DFT results

Formula; Method; Atomic volume [Å³/atom]
half-Heusler BiRhZr; BLYP; 23.7